First-principles data

We ran GGA-PBEsol on CaTiO₃ perovskite (1 Zn_Ti + 1 O vacancy per 8 f.u.) (lowest arrangement found, stress-free, space group P1, pseudocubic axes a ≤ b ≤ c) (remark: the same calculation in r2SCAN+rVV10 missed its lab check; the cell is polar, so this may be a frozen ferroelectric's response) and found that its wavenumber of the soft transverse optical phonon polarised along a is 94 cm⁻¹, its soft-mode wavenumber along b is 77 cm⁻¹, its frequency of the soft mode polarized along c is 53 cm⁻¹, its fractional soft-mode contribution to ε_ion along a is 0.32, its fractional soft-mode contribution to ε_ion along b is 0.53 and its Δε_soft/ε_ion along c is 0.29.
When layered perovskite Sr₅Ti₄O₁₃ (Ruddlesden-Popper type) with Pb occupying 4 of the Sr sites in every 2 formula units (lowest arrangement found, stress-free, space group P-1, the ideal Ruddlesden-Popper cell's axes a ≤ b) is calculated with r2SCAN+rVV10 (remark: this method missed its lab check), the wavenumber of the soft transverse optical phonon polarised along a is 53 cm⁻¹, the soft-mode wavenumber along b is 143 cm⁻¹, the frequency of the soft mode polarized along c is 38 cm⁻¹, the fractional soft-mode contribution to ε_ion along a is 0.13, the fractional soft-mode contribution to ε_ion along b is 0.18 and the Δε_soft/ε_ion along c is 0.15.